Computed values

Compound; Space group; Case; Functional; Photon energy at which the absorption coefficient reaches 1 μm⁻¹ [eV]
AgVWO₆; #2; gap: HSE06, wavelength: 380, thickness: 500; r2SCAN with independent particles and HSE06's gap, where absorption reaches 1 per μm; 2.86